TASK run on near-interface O interstitial at Al2SiO5 on GaN(0001), 5.4 Å into the GaN from interface 2, the N face, (000-1), of GaN against Al2SiO5, bonded to 4 Ga at charge +2, bonded to 3 Ga at charge -2 (remark: one site in one model; shallow levels aren't counted; includes a wider rearrangement of the stack; the defect moves or rebonds away from this site) finished: stable charge with the Fermi level at the VBM of GaN = 2 e, stable charge with the Fermi level at the CBM of GaN = -2 e
TASK run on V_O + N near the Al2O3/GaN(0001) interface, depth 0.8 Å in a-Al2O3 from interface 1 with the Ga face (0001) of GaN (remark: one site in one model; shallow levels aren't counted) finished: stable charge with the Fermi level at the VBM of GaN = 1 e, stable charge with the Fermi level at the CBM of GaN = -1 e
TASK run on N dangling bond (backed by two Si) with added F near the interface of Si3N4 on the polar faces of GaN, depth 2.5 Å in a-Si3N4 from interface 2 with the N face (000-1) of GaN (remark: one site in one model; shallow levels aren't counted; a lower structure may be missing; the passivant doesn't stay bonded at the defect; the defect moves or rebonds away from this site) finished: stable charge with the Fermi level at the VBM of GaN = 2 e, stable charge with the Fermi level at the CBM of GaN = 0.00 e
HSE06 run on V_N + F near the SiO2/GaN(1-100) interface, 0.5 Å deep in GaN, measured from interface 1 (remark: one site in one model; shallow levels aren't counted) finished: stable charge with the Fermi level at the VBM of GaN = 2 e, stable charge with the Fermi level at the CBM of GaN = 0.00 e
TASK run on substitutional C on the N site near the interface of Al0.25Ga0.75N grown pseudomorphically on GaN(0001), 3.6 Å into the Al0.25Ga0.75N from interface 1, the Ga face, (0001), of GaN against Al0.25Ga0.75N (remark: one site in one model; shallow levels aren't counted) finished: stable charge with the Fermi level at the VBM of GaN = 0.00 e, stable charge with the Fermi level at the CBM of GaN = -1 e